formula	system	method	remark	result
amorphous In-Ga-Zn oxide (In:Ga:Zn = 1:4:1)	O atom (bonded to 1 In and 2 Ga; 3.29 Å from the defect) at an O vacancy (charge 0; the missing O was bonded to 1 Ga and 2 Zn; nearest metals Zn at 1.5 Å, Ga at 1.7 Å, Zn at 1.9 Å, Ga at 3.2 Å and In at 3.6 Å)	HSE06 on r2SCAN geometries	such values missed their lab check; a learned potential made the glass; includes a lasting rearrangement of the glass	¹⁷O quadrupole coupling C_Q (eQV_zz/h) 6.26 MHz
amorphous ternary oxide containing indium and zinc in a mole ratio of 2 to 1	O atom (bonded to 4 Zn; 3.34 Å from the defect) at an O vacancy (charge +2; the missing O was bonded to 3 In and 1 Zn; nearest metals Zn at 2.1 Å, In at 2.4 Å, In at 2.5 Å, In at 3.0 Å and Zn at 3.7 Å)	HSE06 on r2SCAN geometries	such values missed their lab check; a learned potential made the glass; includes a lasting rearrangement of the glass	¹⁷O quadrupole coupling C_Q (eQV_zz/h) 1.76 MHz
amorphous In-Ga-Zn-O (In:Ga:Zn = 3:2:1)	O atom (bonded to 1 In and 2 Ga; 2.62 Å from the defect) at an O vacancy holding one H (charge -1; as H on metal; the missing O was bonded to 2 In and 2 Ga; nearest metals Ga at 1.7 Å, Ga at 1.9 Å, In at 2.9 Å, In at 3.4 Å and In at 3.4 Å)	HSE06 on r2SCAN geometries	such values missed their lab check; a learned potential made the glass; it may ionize in a larger cell; metals trap two of the electrons, and in HSE06 such forms are almost never as stable as charge +1; includes a lasting rearrangement of the glass	¹⁷O quadrupole coupling C_Q (eQV_zz/h) 6.12 MHz
amorphous In-Ga-Zn-O (In:Ga:Zn = 2:3:1)	O atom (bonded to 2 In and 1 Ga at 1.84 to 2.13 Å), quenched sample no. 8, free of defects	HSE06 on r2SCAN geometries	such values missed their lab check; a learned potential made the glass	¹⁷O quadrupole coupling C_Q (eQV_zz/h) 6.33 MHz
amorphous ternary oxide containing indium and gallium in a mole ratio of 2 to 1	O atom (bonded to 1 In and 2 Ga; 3.16 Å from the defect) at interstitial H (charge +1; as a hydroxyl; nearest metals In at 2.3 Å, In at 2.6 Å, In at 2.7 Å, In at 2.7 Å and Ga at 3.0 Å)	HSE06 on r2SCAN geometries	such values missed their lab check; a learned potential made the glass	¹⁷O quadrupole coupling C_Q (eQV_zz/h) -4.01 MHz
amorphous In-Ga-Zn oxide (In:Ga:Zn = 2:1:3)	O atom (bonded to 1 In, 1 Ga and 2 Zn at 1.87 to 2.21 Å), defect-free, quenched sample 4	DFT-r2SCAN	such values missed their lab check; a learned potential made the glass	¹⁷O quadrupole coupling C_Q (eQV_zz/h) -2.34 MHz; η_Q 0.46
amorphous Ga-Zn oxide (Ga:Zn = 5:1)	O atom (bonded to 3 Ga; 2.78 Å from the defect) at an O vacancy holding one H (charge +1; as H on metal; the missing O was bonded to 2 Ga and 1 Zn; nearest metals Ga at 2.0 Å, Ga at 2.0 Å, Zn at 2.6 Å, Ga at 3.1 Å and Ga at 3.3 Å)	HSE06 on r2SCAN geometries	such values missed their lab check; a learned potential made the glass	¹⁷O quadrupole coupling C_Q (eQV_zz/h) 5.22 MHz
amorphous Ga-Zn oxide (Ga:Zn = 2:1)	O atom (bonded to 1 Ga and 2 Zn; 2.57 Å from the defect) at an O vacancy holding two H (charge 0; as two H on metals; the missing O was bonded to 2 Ga and 1 Zn; nearest metals Ga at 1.7 Å, Zn at 1.8 Å, Ga at 2.1 Å, Ga at 3.0 Å and Ga at 3.3 Å)	DFT-r2SCAN	such values missed their lab check; a learned potential made the glass	¹⁷O quadrupole coupling C_Q (eQV_zz/h) -4.50 MHz; η_Q 0.86
amorphous ternary oxide containing gallium and zinc in a mole ratio of 1 to 1	O atom (bonded to 1 Ga and 2 Zn; 3.39 Å from the defect) at interstitial H (charge +1; as a hydroxyl; nearest metals Ga at 2.4 Å, Zn at 2.6 Å, Ga at 3.2 Å, Zn at 3.4 Å and Zn at 3.6 Å)	LAK on r2SCAN geometries	such values missed their lab check; a learned potential made the glass; includes a lasting rearrangement of the glass	¹⁷O quadrupole coupling C_Q (eQV_zz/h) 3.63 MHz
amorphous In-Ga-Zn-O (In:Ga:Zn = 1:2:1)	O atom (bonded to 1 In, 1 Ga and 1 Zn; 3.25 Å from the defect) at interstitial H (charge -1; as a hydroxyl; nearest metals Ga at 2.3 Å, Ga at 2.4 Å, In at 2.5 Å, Ga at 2.6 Å and In at 2.9 Å)	HSE06 on r2SCAN geometries	such values missed their lab check; a learned potential made the glass; metals trap two of the electrons, and in HSE06 such forms are almost never as stable as charge +1; includes a lasting rearrangement of the glass; the sign means little, as η is near 1	¹⁷O quadrupole coupling C_Q (eQV_zz/h) -4.76 MHz
amorphous ternary oxide containing gallium and zinc in a mole ratio of 1 to 5	O atom (of a hydroxyl; neighbours Zn at 1.97 Å (which has 4 O), Zn at 2.04 Å (4 O), Zn at 2.12 Å (5 O); H at 0.987 Å; 0.99 Å from the defect) at interstitial H (charge +1; as a hydroxyl; nearest metals Zn at 2.4 Å, Zn at 2.4 Å, Zn at 2.5 Å, Zn at 2.5 Å and Zn at 2.7 Å)	HSE06 on r2SCAN geometries	such values missed their lab check; a learned potential made the glass	¹⁷O quadrupole coupling C_Q (eQV_zz/h) -5.21 MHz; η_Q 0.20
amorphous In-Ga-Zn-O (In:Ga:Zn = 3:1:1)	O atom (bonded to 2 In and 2 Zn; 2.52 Å from the defect) at an O vacancy with one H 2.2 Å away (charge -1; as H on metal; the missing O was bonded to 2 In and 1 Zn; the metals nearest to the vacant site are In at 1.6 Å, Zn at 1.7 Å, In at 2.4 Å, Ga at 3.3 Å and In at 3.5 Å)	DFT-r2SCAN	such values missed their lab check; a learned potential made the glass; it may ionize in a larger cell; metals trap two of the electrons, and in HSE06 such forms are almost never as stable as charge +1	¹⁷O quadrupole coupling C_Q (eQV_zz/h) -1.75 MHz; η_Q 0.53
amorphous ternary oxide containing indium and gallium in a mole ratio of 1 to 2	O atom (bonded to 2 In and 2 Ga at 1.89 to 2.32 Å), quenched sample no. 6, free of defects	DFT-r2SCAN	such values missed their lab check; a learned potential made the glass	¹⁷O quadrupole coupling C_Q (eQV_zz/h) -2.95 MHz; η_Q 0.72
amorphous InGaZnO4 (cooled at 3 K/ps)	O atom (bonded to 2 In, 1 Ga and 1 Zn; 2.70 Å from the defect) at an O vacancy with one H 2.4 Å away (charge -1; as H on metal; the missing O was bonded to 2 Ga and 1 Zn; the metals nearest to the vacant site are Zn at 1.4 Å, Ga at 1.4 Å, Ga at 2.0 Å, Zn at 3.4 Å and Zn at 3.7 Å)	DFT-r2SCAN	such values missed their lab check; a learned potential made the glass; it may ionize in a larger cell; metals trap two of the electrons, and in HSE06 such forms are almost never as stable as charge +1	¹⁷O quadrupole coupling C_Q (eQV_zz/h) 2.51 MHz; η_Q 0.67
amorphous ternary oxide containing indium and zinc in a mole ratio of 5 to 1	O atom (bonded to 3 In and 1 Zn at 1.99 to 2.37 Å) (the higher in coupling of 2 such), quenched sample no. 6, free of defects	DFT-r2SCAN	such values missed their lab check; a learned potential made the glass; the sign means little, as η is near 1	¹⁷O quadrupole coupling C_Q (eQV_zz/h) 3.28 MHz; η_Q 0.95
Ga2O3 in the amorphous phase	O atom (bonded to 3 Ga; 2.32 Å from the defect) at an O vacancy holding one H (charge -1; as H on metal; the missing O was bonded to 3 Ga; nearest metals Ga at 1.7 Å, Ga at 1.7 Å, Ga at 2.0 Å, Ga at 3.3 Å and Ga at 3.3 Å)	HSE06 on r2SCAN geometries	such values missed their lab check; a learned potential made the glass; metals trap two of the electrons	¹⁷O quadrupole coupling C_Q (eQV_zz/h) 6.63 MHz